Computed values

Crystal & Case & Method & Remark & Energy barrier from the adsorbed state [eV] & Transition state energy with respect to the separated reactants [eV] & E_b,rev [eV] \\
\hline
hydroxylated α-cristobalite SiO2(101) with 4.9 single silanols per nm² & etch step (*O)2(*S)SiF + HCl(g) → (*O)(*S)SiClF + *OH (HCl breaking the Si-O back bond; S in place of one of the site's O neighbours), 1.63 nm² cell & r2SCAN+rVV10 & this method missed its lab check on barriers & 1.46 & 1.13 & 0.36 \\